DFT results

1. YHf5N6 (C2/m): PET-OMat-S (machine-learned potential) cell volume per atom 12.0 A^3/atom
2. PbGeTeO6 (No. 149): SevenNet-0 (machine-learned potential) cell volume per atom 14.3 A^3/atom